First-principles data

With HSE, we obtain for Pb4GeSe3Te2 (R3m, #160) (on the lattice of Pb4SnSe3Te2) a wavenumber of the lowest-lying optical phonon at the Brillouin zone centre (negative if imaginary) of -77.93 cm^-1.

With PET-OMat-S (machine-learned potential), we obtain for LiB (P63/mmc) a wavenumber of the lowest-lying optical phonon at the Brillouin zone centre (negative if imaginary) of 137.2 cm^-1.

Calculations on MgScPdNi (F-43m, #216) with vdW-DF-cx yield a wavenumber of the lowest-lying optical phonon at the Brillouin zone centre (negative if imaginary) of 129.3 cm^-1.

With r²SCAN, we obtain for PbRuTeO6 (P312) (at 10 GPa) a wavenumber of the lowest-lying optical phonon at the Brillouin zone centre (negative if imaginary) of 88.11 cm^-1.